First-principles data

r2SCAN run on trigonal Bi2CaH2Mn2Sr in #156, (01-11) facet finished: surface energy γ = 0.52 J m⁻²